First-principles data

h-BN [P63/mmc], carbon substituting for nitrogen neighboring magnesium substituting for boron (CN–MgB), at the measured lattice, charge +1, spin 1/2, about Cs symmetry, nucleus: B with 3 N at 1.44 to 1.45 Å, 1.44 Å from the atom with the most spin, mean of 2 alike; HSE06 (remark: in a test radical the isotropic part was over 25% off the all-electron value); isotropic ¹¹B hyperfine coupling a -8.94 MHz; axial ¹¹B hyperfine coupling b (A∥ = a + 2b) 3.52 MHz